CuSeS (Pca21), (100) surface, 9.0 Å film | GGA-PBE | mean NN distance 2.279 Å | slab thickness d between the centres of the outermost atoms 7.401 Å | minimum nearest-neighbour distance 2.223 Å
Hf2CSi (Pmn21), (100) surface, 8.0 Å film | GGA-PBEsol | mean NN distance 2.259 Å | slab thickness d between the centres of the outermost atoms 7.354 Å | minimum nearest-neighbour distance 2.071 Å
zinc-blende cadmium monosulfide, (110) facet, d_slab = 14.5 Å | GGA-PBE | mean NN distance 2.525 Å | slab thickness d between the centres of the outermost atoms 12.85 Å | minimum nearest-neighbour distance 2.477 Å
SrRh2Ge2 (I4/mmm), (101) surface, 7.9 Å film | GGA-PBE | mean NN distance 2.570 Å | slab thickness d between the centres of the outermost atoms 6.885 Å | minimum nearest-neighbour distance 2.351 Å